[harmonic transition-state theory on rev-vdW-DF2] elementary step AlH₃F* → AlH₂F* + H* on D0₂₃-type ZrAl₃(110) with Al termination (remark: this method missed its lab check on barriers; the saddle is mainly another motion than the bond's breaking): log10 of the forward rate constant in s⁻¹ (200 °C) = 12.2, log10 of the forward rate constant in s⁻¹ (300 °C) = 12.3, log10 of the forward rate constant in s⁻¹ (400 °C) = 12.4, log10 of the backward rate constant in s⁻¹ (300 °C, per site at unit coverages) = 9.5